Simulation summary

compound; space group; case; theory; remark; heat of formation [eV atom⁻¹]
Ca2SrNP; No. 123; -; r2SCAN; -; -1.1
YCa3NP2; No. 71; -; MACE-MPA-0+D3(BJ) (machine-learned potential); -; -1.3
Pt3AgCd2 intermetallic; No. 123; -; GAM; -; -0.2
Pb5Se2I6; No. 12; -; LDA; doubtful: it includes the strain energy of another functional's geometry; -0.9
osmium oxide Os4O5; No. 63; -; PBEsol; -; -0.1
γ′-Co4N; -; -; r2SCAN; -; 0.0
TiNbRh6Tl4 intermetallic; No. 65; -; PBEsol; -; -0.2
barium lead silicide Ba3Pb2Si2; No. 71; -; r2SCAN; -; -0.5
BePbSTe; No. 119; -; SevenNet-l3i5 (machine-learned potential); -; -0.1
cadmium magnesium zinc sulfide CdMg2ZnS4; No. 156; P3m1 order with 10% unlike pairs; BLYP; doubtful: it includes the strain energy of another functional's geometry; -1.2
TiCo7 intermetallic; No. 225; -; TPSS; doubtful: it includes the strain energy of another functional's geometry; -0.1
ScCa2AsO6; No. 225; -; SevenNet-0 (machine-learned potential); -; -2.6
Ag2Al3 intermetallic; No. 164; -; HSE06; -; 0.1
ZrPt6Cu intermetallic; No. 123; -; r2SCAN+rVV10; -; -0.6
MoFe2Ni5 intermetallic; No. 139; -; SCAN+rVV10; doubtful: it includes the strain energy of another functional's geometry; 0.0
B5N4P; No. 44; -; vdW-DF3-opt1; doubtful: it includes the strain energy of another functional's geometry; -0.9
MgLaAgGa2 intermetallic; No. 119; -; PBEsol; -; -0.5
Al5Ga2As4Sb3; No. 160; -; r2SCAN; -; -0.4
Al4InN2As3; No. 119; -; vdW-DF3-opt2; -; -0.5
BaPbSnO4; Cmc21; -; GAM; -; -1.6
Rh4NiAl5 intermetallic; No. 123; -; r2SCAN; -; -1.1
Ge3Si3N8; No. 146; -; PET-MAD-S 1.6+D3(BJ) (machine-learned potential); -; -0.7
Ti3Ru2Ir intermetallic; No. 139; I4/mmm order with 67% unlike pairs; PET-MAD-S 1.6 (machine-learned potential); -; -0.9
TbMn4Au intermetallic; No. 216; -; PBEsol; not the ground state; 0.1